Relaxed structures from a DFT study of these cases:
- an O vacancy with added H near the interface of amorphous ZrO2 on amorphous Al2O3
- an O vacancy near the interface of amorphous ZrO2 on amorphous Al2O3

They can include metastable forms and reference structures, such as a clean host or a free molecule. Learned potentials proposed many of the starting structures, and made any amorphous part.

A periodic cell (Al52HO157Zr40, charge +3), relaxed in r2SCAN:
250
Lattice="11 0 0 0 11 0 0 0 23.5601" pbc="T T T"
Al 7.783 5.632 0.028
Zr 0.003 6.529 0.138
O 0.712 4.482 0.173
Zr 4.611 2.166 0.434
Al 3.145 7.067 0.414
Zr 1.075 9.44 0.42
O 9.576 3.072 0.537
O 7.154 7.208 0.464
O 2.278 0.098 0.621
O 3.701 5.361 0.676
Zr 8.13 1.716 0.805
O 10.094 8.269 0.978
Zr 8.035 8.9 0.977
Zr 4.451 9.968 1.181
O 1.602 7.502 1.39
O 8.629 10.898 1.417
O 7.392 4.916 1.614
O 4.348 7.706 1.622
O 0.808 1.917 1.657
O 6.329 9.802 1.707
O 4.38 0.97 2.018
O 4.972 3.584 2.033
Zr 5.311 5.701 2.012
O 10.167 5.854 2.081
Zr 10.989 3.775 2.183
O 0.651 9.811 2.385
O 6.965 1.557 2.576
Zr 2.005 0.57 2.784
O 3.232 9.818 2.815
Zr 10.576 8.036 3.023
O 1.604 4.332 3.056
O 8.482 8.87 3.056
Zr 8.272 5.306 3.407
O 6.625 6.664 3.379
Zr 2.95 7.887 3.422
O 3.917 6.079 3.509
Zr 7.449 10.722 3.462
Zr 5.182 2.3 3.605
O 9.486 3.605 3.608
O 1.163 7.059 4.018
O 9.083 0.757 4.145
O 3.248 1.574 4.082
O 6.898 3.892 4.208
O 9.347 6.925 4.39
O 5.986 9.487 4.411
O 0.932 0.766 4.47
Zr 2.636 4.892 4.653
O 4.365 3.793 4.755
Zr 7.419 7.911 4.854
O 10.826 8.968 4.936
Zr 8.316 2.483 5.01
O 6.493 1.381 5.136
O 3.374 8.297 5.315
O 8.363 9.747 5.548
Zr 10.367 10.841 5.483
O 1.683 3.349 5.619
O 7.448 5.945 5.709
Zr 2.347 1.408 5.961
Zr 5.763 4.688 6.016
Zr 10.934 7.126 5.976
O 4.175 0.397 6.231
O 1.58 5.852 6.196
Zr 4.78 9.432 6.16
O 9.982 1.96 6.298
O 10.139 5.216 6.319
O 4.111 5.83 6.497
O 6.497 8.282 6.649
O 7.63 3.436 6.709
O 1.328 10.845 6.73
O 4.774 3.204 7.245
Zr 0.666 4.112 7.217
Zr 5.736 1.392 7.443
Zr 8.399 5.258 7.497
O 1.045 8.042 7.456
Zr 7.826 9.656 7.54
O 9.912 10.424 7.513
O 9.238 7.428 7.612
O 7.761 0.783 7.682
Zr 2.858 6.872 7.703
O 1.561 2.339 7.885
O 5.822 10.315 7.91
O 6.346 5.23 8.016
O 3.754 8.708 8.016
Zr 9.49 1.621 8.254
O 9.879 3.744 8.405
Zr 0.751 9.875 8.366
O 1.468 5.428 8.591
O 3.97 0.952 8.782
Zr 5.008 4.173 9.074
O 6.148 2.404 9.255
O 10.976 0.726 9.433
O 8.521 5.643 9.529
O 4.049 6.045 9.452
O 8.4 9.379 9.502
Zr 4.343 10.029 9.536
Zr 2.293 1.747 9.693
Zr 9.489 7.523 9.749
O 2.187 10.403 9.784
O 3.069 3.665 9.89
O 0.034 8.805 10.035
O 8.96 2.19 10.238
O 5.813 8.464 10.235
O 2.228 7.391 10.333
Zr 9.478 4.159 10.531
Zr 1.94 5.338 10.559
O 5.926 10.951 10.63
O 0.524 3.668 10.657
O 10.595 6.084 10.974
O 5.559 3.997 11.129
Zr 4.445 7.236 11.086
Zr 5.737 1.861 11.18
Zr 7.313 9.601 11.21
O 3.804 1.535 11.343
Zr 10.219 0.805 11.374
O 3.673 9.118 11.405
O 8.508 7.832 11.478
Zr 1.557 9.059 11.469
O 1.353 1.44 11.578
O 8.309 0.265 12.083
O 8.231 4.365 12.233
O 6.186 6.494 12.232
Al 0.796 3.066 12.326
O 3.21 5.941 12.269
Al 6.48 4.761 12.354
O 10.907 10.197 12.368
Al 2.784 1.25 12.777
O 10.315 2.229 12.828
Al 10.65 6.285 12.755
Al 7.654 7.271 12.897
O 0.958 7.511 12.853
O 6.537 2.044 13.047
O 0.582 4.767 13.014
O 7.056 8.932 13.222
O 2.159 10.522 13.256
O 2.209 2.908 13.423
Al 2.432 6.817 13.609
Al 8.118 1.141 13.678
O 9.021 6.312 13.662
O 4.266 0.709 13.755
O 3.519 8.178 14.023
O 6.517 4.654 14.137
Al 0.378 10.602 14.104
Al 8.337 4.452 14.204
Al 3.57 10.082 14.312
Al 5.636 1.494 14.477
O 9.556 0.283 14.57
O 8.551 2.71 14.56
Al 1.484 4.136 14.631
O 6.93 0.279 14.83
Al 6.84 9.43 14.924
O 0.819 1.208 14.961
Al 10.219 2.147 15.038
O 1.842 5.864 14.973
O 0.507 9.239 15.171
O 10.797 3.92 15.351
O 6.55 7.543 15.364
Al 4.665 7.657 15.355
O 5.029 9.519 15.401
Al 5.444 4.618 15.532
O 4.291 5.918 15.463
O 5.271 2.765 15.716
O 8.49 9.114 15.831
O 3.064 10.946 15.834
Al 2.169 1.479 16.045
O 2.353 3.347 16.025
O 8.367 5.186 15.973
Al 8.122 7.139 16.155
O 9.914 7.013 16.32
Al 10.392 8.665 16.296
Al 9.106 10.839 16.349
Al 10.344 5.234 16.536
H 2.471 8.478 16.451
Al 2.509 6.097 16.638
O 9.801 1.537 16.677
O 3.147 7.815 16.666
Al 4.206 10.331 17.085
O 5.996 4.926 17.217
O 0.859 5.751 17.394
Al 5.538 2.389 17.476
O 10.266 9.936 17.544
Al 7.747 4.652 17.616
O 7.891 0.199 17.65
O 5.274 0.679 17.709
O 2.504 1.696 17.735
O 7.259 2.884 17.703
Al 8.599 1.806 17.832
Al 2.563 3.495 17.853
O 7.654 7.049 17.905
O 5.417 9.273 17.908
O 3.292 5.211 17.952
O 9.672 4.496 18.082
O 2.832 10.205 18.265
O 4.391 3.188 18.601
Al 4.928 5.05 18.648
Al 6.242 7.938 18.585
Al 6.535 10.61 18.629
O 1.187 3.678 18.992
Al 0.293 5.237 19.097
Al 2.545 0.79 19.227
Al 10.684 10.47 19.215
O 9.215 2.026 19.414
O 7.757 4.985 19.431
O 5.337 6.667 19.351
Al 8.349 6.635 19.55
O 7.273 9.117 19.471
O 0.754 0.817 19.568
O 10.032 6.824 19.654
Al 2.541 9.359 19.72
O 0.771 9.143 19.778
Al 8.94 3.737 19.907
O 6.562 0.525 20.233
O 1.323 6.251 20.172
O 2.639 2.13 20.38
Al 0.852 2.514 20.35
O 5.337 4.46 20.408
O 9.411 10.682 20.446
O 3.09 7.979 20.518
Al 3.945 3.25 20.563
Al 0.29 7.637 20.571
O 3.521 10.667 20.592
Al 8.204 1.207 20.718
O 10.436 4.109 20.755
O 7.369 7.106 20.968
O 7.863 2.964 21.104
Al 5.883 6.045 21.128
Al 2.796 6.26 21.143
Al 7.269 8.864 21.216
Al 5.083 0.287 21.387
O 3.007 4.498 21.45
O 4.99 2.224 21.58
O 5.644 9.41 21.634
Al 6.381 3.397 21.844
Al 4.179 8.514 21.784
O 4.51 6.784 22.01
O 0.443 2.357 22.128
Al 9.575 10.566 22.21
O 0.181 8.08 22.28
O 8.477 0.915 22.46
O 6.583 5.039 22.461
O 8.41 9.262 22.487
Al 10.369 3.784 22.61
O 1.993 6.336 22.757
O 9.428 5.454 22.901
O 0.079 10.902 23.01
O 4.88 0.265 23.169
Al 2.484 4.49 23.201
O 3.19 8.815 23.235
Al 1.252 1.481 23.492
O 6.536 2.628 23.489
O 2.74 2.719 23.486

A periodic cell (Al52HO157Zr40, charge +3), relaxed in r2SCAN:
250
Lattice="11 0 0 0 11 0 0 0 23.5601" pbc="T T T"
Al 7.756 5.611 0.021
O 6.542 2.633 0.06
O 0.731 4.463 0.146
Al 3.3 7.096 0.077
Zr 0.053 6.524 0.21
O 7.208 7.212 0.446
Zr 4.571 2.23 0.453
O 3.732 5.346 0.515
Zr 1.187 9.5 0.505
O 2.363 0.152 0.633
O 9.667 2.972 0.582
Zr 8.148 1.716 0.918
O 10.207 8.316 1.023
Zr 4.535 9.965 1.036
O 8.915 10.871 0.988
Zr 8.058 8.904 1.052
O 1.715 7.512 1.21
O 4.424 7.718 1.417
O 7.376 4.918 1.624
O 0.904 1.931 1.687
O 6.411 9.913 1.738
Zr 5.291 5.74 1.938
O 4.378 1.038 2.014
O 4.946 3.627 2.037
O 10.147 5.82 2.106
Zr 0.013 3.771 2.221
O 0.826 9.791 2.472
O 7.008 1.507 2.619
O 3.369 9.829 2.68
Zr 2.135 0.602 2.814
O 1.612 4.335 3.108
Zr 10.575 8.079 3.092
O 8.511 8.976 3.099
Zr 2.949 7.922 3.289
Zr 8.265 5.31 3.409
O 3.904 6.123 3.41
O 6.637 6.689 3.366
Zr 5.211 2.349 3.615
O 9.477 3.581 3.598
Zr 7.332 10.718 3.681
O 1.187 7.096 3.913
O 9.09 0.738 4.128
O 3.349 1.545 4.169
O 6.9 3.868 4.23
O 9.333 6.945 4.4
O 0.989 0.79 4.478
O 5.934 9.446 4.464
O 4.382 3.852 4.747
Zr 2.663 4.964 4.672
Zr 7.399 7.889 4.906
Zr 8.326 2.47 5.015
O 10.803 8.976 4.99
O 6.516 1.305 5.09
O 3.36 8.38 5.197
Zr 10.394 10.883 5.485
O 8.313 9.774 5.567
O 1.778 3.385 5.676
O 7.452 5.939 5.713
Zr 2.349 1.419 6.03
Zr 5.768 4.701 6.048
Zr 10.873 7.141 6.058
O 1.564 5.915 6.175
Zr 4.712 9.425 6.221
O 9.981 1.959 6.28
O 10.155 5.177 6.306
O 4.143 0.401 6.363
O 4.108 5.888 6.46
O 7.673 3.432 6.726
O 6.472 8.306 6.694
O 1.283 10.871 6.756
Zr 0.701 4.127 7.243
O 4.814 3.231 7.282
O 1.053 8.095 7.444
Zr 8.437 5.218 7.527
O 9.868 10.483 7.527
Zr 5.657 1.4 7.644
O 9.291 7.356 7.599
Zr 7.761 9.739 7.568
O 7.701 0.838 7.715
Zr 2.829 6.901 7.693
O 1.533 2.333 7.962
O 6.362 5.261 8.011
O 3.697 8.733 8.011
O 5.774 10.321 8.021
Zr 9.482 1.657 8.261
O 9.962 3.766 8.443
Zr 0.672 9.907 8.406
O 1.492 5.477 8.569
O 3.893 0.993 8.947
Zr 5.066 4.212 9.139
O 6.047 2.39 9.409
O 10.908 0.773 9.533
O 4.043 6.058 9.522
O 8.335 9.382 9.481
O 8.498 5.593 9.55
Zr 4.241 10.056 9.605
Zr 9.416 7.484 9.782
O 2.088 10.446 9.839
Zr 2.153 1.779 9.87
O 3.16 3.635 9.851
O 0.001 8.72 9.956
O 8.848 2.253 10.13
O 5.707 8.508 10.251
O 2.245 7.425 10.37
Zr 2.097 5.331 10.51
O 0.708 3.776 10.646
Zr 9.527 4.141 10.627
O 5.711 10.984 10.791
O 10.481 6.153 11.078
O 5.548 4.059 11.21
Zr 4.365 7.329 11.186
Zr 7.225 9.679 11.179
Zr 5.451 1.899 11.373
O 8.354 7.84 11.421
Zr 10.028 0.947 11.457
Zr 1.46 9.061 11.474
O 3.603 9.188 11.494
O 3.52 1.586 11.575
O 1.102 1.515 11.86
O 8.085 0.412 11.977
O 10.768 10.115 12.192
O 10.007 2.823 12.294
O 8.206 4.688 12.337
O 3.118 5.907 12.295
O 6.057 6.628 12.341
Al 0.715 3.287 12.377
Al 6.432 4.911 12.388
Al 10.558 6.42 12.849
Al 7.587 7.385 12.901
O 0.9 7.596 12.972
Al 2.512 1.342 13.123
O 6.302 2.036 13.178
O 0.383 4.892 13.197
O 7.068 9.046 13.189
O 2.009 10.371 13.237
O 2.166 3.148 13.443
Al 7.958 1.278 13.625
Al 2.33 6.749 13.659
O 9.767 0.733 13.842
O 8.971 6.765 13.886
Al 0.255 10.666 13.86
O 3.996 0.723 13.993
O 3.493 8.062 13.981
Al 8.266 4.416 14.191
O 6.52 4.797 14.153
Al 3.513 9.941 14.2
O 8.58 2.741 14.549
O 1.063 1.246 14.733
O 7.024 0.37 14.846
Al 5.447 1.338 14.812
Al 1.51 4.108 14.773
Al 6.934 9.589 14.883
Al 10.252 2.073 15
O 1.768 5.871 15.077
O 5.138 9.561 15.065
Al 4.729 7.65 15.206
O 4.203 5.924 15.438
O 6.57 7.582 15.446
O 10.91 3.695 15.469
Al 5.392 4.68 15.465
O 5.261 2.959 15.596
O 0.187 10.077 15.573
O 8.53 9.199 15.683
Al 8.527 7.296 15.798
O 8.551 5.121 15.876
O 2.906 10.134 15.853
Al 1.567 0.177 16.131
O 2.549 3.752 16.318
O 10.201 6.951 16.389
O 9.864 1.196 16.518
Al 10.372 5.101 16.498
Al 9.668 10.302 16.509
O 5.074 0.828 16.708
Al 2.582 5.544 16.658
O 4.394 8.08 16.938
Al 4.468 10.126 16.86
O 6.012 4.931 17.139
Al 5.501 2.429 17.283
O 0.884 5.368 17.444
Al 6.212 7.896 17.39
Al 7.769 4.611 17.453
O 7.874 7.242 17.503
O 2.107 1.048 17.571
O 7.316 2.757 17.584
O 6.171 9.658 17.635
Al 8.777 1.765 17.774
Al 2.488 2.733 17.77
Al 10.71 7.763 17.863
O 9.697 4.244 18.015
O 10.427 9.498 17.987
O 1.478 7.784 18.125
O 8.575 0.034 18.178
O 3.45 6.001 18.156
O 4.218 3.046 18.431
Al 3.258 8.058 18.386
O 3.437 9.869 18.371
Al 5.094 5.498 18.571
H 1.457 7.041 18.807
O 5.852 7.054 18.941
Al 7.166 10.261 18.922
O 1.183 3.169 18.999
Al 0.379 4.696 18.983
O 7.743 5.148 19.164
Al 7.856 7.009 19.305
O 9.813 7.055 19.294
Al 10.254 10.631 19.323
Al 2.698 0.119 19.397
O 9.331 2.132 19.422
O 7.781 8.857 19.733
O 0.855 0.284 19.767
Al 8.861 3.907 19.771
O 1.166 6.03 19.985
O 6.692 0.477 20.184
O 2.84 1.798 20.191
O 5.179 4.771 20.184
O 3.138 7.832 20.16
Al 3.991 3.229 20.349
Al 1.081 1.995 20.36
O 10.269 4.611 20.649
Al 8.273 1.322 20.748
Al 10.603 6.478 20.741
O 3.724 10.517 20.807
O 9.414 10.878 20.79
Al 2.704 6.225 20.931
O 7.872 3.117 21.022
O 7.324 6.895 21.131
O 2.943 4.417 21.268
Al 5.783 6.036 21.334
Al 5.267 0.235 21.397
Al 7.309 8.64 21.422
Al 4.004 8.798 21.417
O 5.103 2.335 21.46
O 5.717 9.348 21.67
O 0.404 2.401 21.981
Al 6.485 3.305 22.004
O 4.398 6.93 21.979
O 10.716 7.516 22.095
O 8.296 1.126 22.504
O 6.403 4.957 22.59
O 1.972 6.31 22.58
O 8.408 9.27 22.603
Al 9.411 10.74 22.631
Al 10.348 3.776 22.662
O 9.373 5.303 22.961
O 0.15 10.94 23.04
Al 2.48 4.495 23.052
O 3.138 8.898 23.064
O 5.027 0.372 23.166
O 2.709 2.709 23.361
Al 1.25 1.489 23.501

A periodic cell (Al52HO157Zr40, charge +1), relaxed in r2SCAN:
250
Lattice="11 0 0 0 11 0 0 0 23.5601" pbc="T T T"
Al 7.728 5.683 0
O 0.689 4.497 0.134
Al 3.234 7.129 0.06
Zr -0.001 6.541 0.195
Zr 4.605 2.276 0.434
Zr 1.085 9.46 0.386
O 9.601 3.084 0.499
O 3.704 5.403 0.507
O 7.062 7.219 0.547
O 2.29 0.137 0.57
Zr 8.12 1.779 0.825
Zr 4.46 9.973 1.001
O 10.071 8.276 1.069
Zr 8.011 8.903 1.066
O 1.658 7.53 1.237
O 4.354 7.77 1.37
O 8.594 10.923 1.398
O 7.435 4.95 1.615
O 0.838 1.927 1.662
O 6.288 9.823 1.74
Zr 5.336 5.803 1.868
O 4.318 1.088 1.987
O 4.99 3.684 1.999
O 10.211 5.846 2.107
Zr 10.986 3.784 2.167
O 0.774 9.773 2.406
O 6.946 1.608 2.579
O 3.341 9.869 2.685
Zr 2.089 0.59 2.768
O 1.605 4.306 3.062
Zr 10.622 8.038 3.079
O 8.466 8.932 3.12
Zr 2.949 7.934 3.232
O 3.912 6.147 3.345
Zr 8.26 5.315 3.43
O 6.62 6.679 3.383
Zr 7.392 10.777 3.452
Zr 5.174 2.393 3.592
O 9.478 3.576 3.579
O 1.243 7.034 3.885
O 3.296 1.594 4.121
O 9.054 0.702 4.216
O 6.928 3.898 4.238
O 9.373 6.942 4.401
O 0.981 0.729 4.469
O 6.044 9.56 4.463
Zr 2.635 5.009 4.598
O 4.386 3.926 4.688
Zr 7.439 7.937 4.882
Zr 8.349 2.478 5.042
O 10.907 8.944 4.975
O 6.478 1.417 5.135
O 3.411 8.399 5.135
Zr 10.41 10.818 5.535
O 1.801 3.403 5.639
O 7.51 5.96 5.709
O 8.481 9.622 5.67
Zr 2.337 1.412 5.979
Zr 5.795 4.763 5.991
Zr 10.865 7.142 6.096
Zr 4.754 9.443 6.148
O 1.572 5.927 6.168
O 4.152 0.415 6.284
O 10.043 1.953 6.288
O 10.167 5.157 6.297
O 4.138 5.927 6.441
O 7.708 3.432 6.736
O 6.482 8.3 6.666
O 1.306 10.857 6.785
O 4.855 3.257 7.191
Zr 0.725 4.12 7.21
Zr 5.756 1.415 7.422
O 1.082 8.088 7.469
O 7.786 0.797 7.631
Zr 8.476 5.224 7.556
Zr 7.808 9.683 7.588
O 9.932 10.455 7.594
Zr 2.859 6.905 7.688
O 9.368 7.305 7.669
O 1.578 2.329 7.914
O 5.82 10.358 7.929
O 6.411 5.3 7.981
O 3.744 8.749 7.971
Zr 9.548 1.612 8.264
O 10.007 3.728 8.446
Zr 0.757 9.874 8.464
O 1.519 5.455 8.55
O 3.982 1.001 8.87
Zr 5.096 4.212 9.041
O 6.178 2.411 9.222
O 4.092 6.062 9.428
O 0.017 0.751 9.533
O 8.408 9.281 9.502
Zr 4.323 10.052 9.54
O 8.596 5.573 9.593
Zr 2.265 1.78 9.778
O 3.209 3.655 9.775
O 2.203 10.427 9.847
Zr 9.484 7.44 9.919
O 8.928 2.167 10.147
O 0.065 8.725 10.068
O 5.803 8.494 10.163
O 2.298 7.42 10.296
Zr 2.121 5.341 10.491
Zr 9.612 4.048 10.636
O 0.818 3.721 10.668
O 5.857 10.958 10.68
Zr 5.672 1.893 11.123
O 5.621 4.048 11.083
O 10.665 6.07 11.112
Zr 4.498 7.272 11.083
Zr 7.303 9.618 11.193
O 3.741 1.626 11.44
Zr 10.213 0.838 11.474
O 3.702 9.125 11.468
O 8.468 7.843 11.607
Zr 1.585 8.961 11.571
O 1.317 1.441 11.769
O 8.25 0.327 11.969
O 8.273 4.474 12.191
O 3.255 5.908 12.201
O 6.182 6.551 12.229
O 10.188 2.71 12.296
Al 6.539 4.82 12.312
O 10.973 10.105 12.332
Al 0.897 3.171 12.39
Al 2.778 1.228 12.897
Al 10.788 6.289 12.884
O 6.534 2.127 12.955
O 1.151 7.459 13.039
Al 7.567 7.347 13.118
O 0.69 4.785 13.249
O 6.964 9.093 13.165
O 2.148 10.48 13.415
Al 8.162 1.338 13.547
O 2.253 2.904 13.558
O 9.127 6.342 13.73
O 4.315 0.626 13.764
Al 2.736 6.593 13.785
O 9.846 0.727 13.913
O 6.644 4.593 14.084
O 3.582 8.173 14.111
Al 0.359 10.677 14.085
Al 8.437 4.548 14.15
Al 5.665 1.522 14.387
Al 3.638 10.011 14.387
O 8.691 2.822 14.51
O 7.053 0.456 14.741
O 4.402 5.82 14.66
Al 6.878 9.681 14.832
Al 1.562 4.096 14.854
O 6.785 7.3 14.901
O 0.895 1.208 15.094
Al 10.262 2.111 15.136
Al 4.922 7.497 15.132
Al 5.408 4.569 15.322
O 1.983 5.85 15.269
O 5.204 9.458 15.432
O 10.887 3.823 15.549
O 10.892 9.652 15.463
O 5.253 2.747 15.618
O 8.271 9.155 15.787
O 3.154 10.856 15.905
O 8.488 5.213 15.987
Al 8.243 7.294 16.046
Al 2.24 1.362 16.201
O 2.458 3.21 16.176
O 10.026 7.086 16.438
O 9.706 1.177 16.549
Al 10.32 5.215 16.624
Al 9.353 10.369 16.552
Al 0.187 8.422 16.707
O 4.196 7.299 16.808
Al 2.412 6.28 16.997
O 5.873 4.89 17.062
Al 4.316 10.306 17.167
Al 5.56 2.34 17.38
O 7.297 2.842 17.54
Al 7.652 4.66 17.475
O 5.388 0.651 17.64
O 0.819 5.556 17.552
O 7.318 7.18 17.601
Al 8.545 1.618 17.759
O 8.021 10.951 17.801
O 2.583 1.517 17.909
Al 5.552 7.601 17.907
O 10.288 9.574 17.875
Al 2.628 3.358 17.962
O 3.251 5.161 18.145
O 5.439 9.293 18.131
O 9.69 4.426 18.158
O 2.892 10.014 18.311
O 4.47 3.136 18.602
Al 4.97 4.956 18.675
Al 2.071 8.561 18.768
Al 6.719 10.328 18.801
H 9.657 7.974 18.901
O 1.231 3.465 19.114
Al 0.246 4.916 19.17
O 7.647 5.13 19.215
O 9.14 2.054 19.331
O 5.457 6.6 19.327
Al 2.68 0.452 19.406
Al 7.689 6.992 19.431
Al 10.684 10.37 19.433
O 9.538 7.296 19.6
O 0.853 0.622 19.683
O 7.43 8.88 19.658
Al 8.827 3.839 19.77
O 0.691 8.979 19.859
O 3.014 7.851 20.088
O 0.975 6.236 20.164
O 6.65 0.436 20.277
Al 1.018 2.254 20.397
O 2.762 1.941 20.467
O 5.307 4.47 20.472
Al 3.952 3.201 20.592
O 9.427 10.758 20.573
Al 8.227 1.269 20.708
O 10.26 4.275 20.722
Al 10.989 7.6 20.667
O 3.744 10.584 20.675
O 7.813 3.058 21.03
Al 2.615 6.282 20.966
O 7.223 6.979 21.21
O 2.905 4.505 21.301
Al 5.681 6.085 21.255
Al 3.908 8.842 21.345
Al 5.223 0.282 21.443
Al 7.171 8.741 21.393
O 5.051 2.24 21.595
O 5.585 9.361 21.771
Al 6.371 3.452 21.868
O 4.261 6.947 21.906
O 0.416 2.396 22.073
O 0.001 8.082 22.338
Al 9.477 10.621 22.336
O 8.424 1.014 22.476
Al 10.32 3.847 22.543
O 6.354 5.062 22.625
O 1.89 6.341 22.617
O 8.344 9.288 22.59
O 9.376 5.496 22.927
O 3.036 8.914 22.993
Al 2.442 4.537 23.097
O 0.022 10.956 23.071
O 5.03 0.379 23.211
O 2.72 2.767 23.413
Al 1.233 1.519 23.49
O 6.566 2.693 23.51
